[r2SCAN meta-GGA] Hf3Ga2Sb in Pbcm: states at the Fermi level = 0.46 per eV per atom
[r2SCAN meta-GGA] SrNiAgGe2 in I-4m2, no. 119: formation energy = -0.34 eV per atom